DFT results

With DFT-r2SCAN, we obtain for TaNb₂Cr₂N₅ (Imm2, no. 44) (external pressure of 15 GPa) a longest center-to-vertex distance in the Cr coordination polyhedron of 2.115 angstrom and a ΔV/V of -4.671 %.

Calculations on Cr2Mn (C2/m) (-1.5% biaxial strain in the (010) plane) with DFT-r2SCAN yield a longest center-to-vertex distance in the Cr coordination polyhedron of 2.420 angstrom and a strain component in the direction normal to (010) of 1.073 %.

Calculations on Ti6CrSb2 (Amm2) (at 6 GPa) with DFT-PBEsol yield a longest center-to-vertex distance in the Cr coordination polyhedron of 2.405 angstrom and a ΔV/V of -4.304 %.

With DFT-r2SCAN, we obtain for alpha-MnMoO4-type CrVO₄ (external pressure of 3 GPa) a longest center-to-vertex distance in the Cr coordination polyhedron of 2.045 angstrom and a ΔV/V of -1.728 %.